Computed values

Q: What does r2SCAN give for GdRuNiSi2 (space group I-4m2)?
A: The electronic DOS in a window of about ±0.2 eV centered on the Fermi energy is 0.445 states/eV per atom, the spin polarization near the Fermi level is 5.73 % and the maximum site-projected spin moment is 6.834 μB.

Task: estimate the PBEsol result for a 2D slab of ordered W0.5Mo0.5Se2 (with the lattice vectors of WMoS4).
Answer: computed electronic band gap 1.35 eV

Q: What does TPSS give for Cr2OSI2 (space group Pmm2) (remark: doubtful: it includes the strain energy of another functional's geometry)?
A: The heat of formation is -0.76 eV per atom.

Task: estimate the PBE result for Li2HfWO6 (space group R3) (-3% [0001] uniaxial strain) (remark: doubtful).
Answer: electron effective mass 1.23 m_0

Q: What does PBE give for matlockite PbFCl (P = 6 GPa)?
A: The reciprocal of the direction-averaged inverse hole effective mass is 0.832 m_0.

Task: estimate the HSE06@PBE result for InAlO3 (space group Cm).
Answer: computed electronic band gap 3.62 eV

Task: estimate the MACE-MPA-0 (machine-learned potential) result for ZnBi2SnO6 (space group R3) (+1.5% [11-20] uniaxial strain).
Answer: cell volume per atom 14.1 Å3/atom

Task: estimate the PBEsol result for HfZrTiN3 (space group P3m1) (biaxially strained by +1.6% in the (0001) plane).
Answer: cell volume per atom 11.1 Å3/atom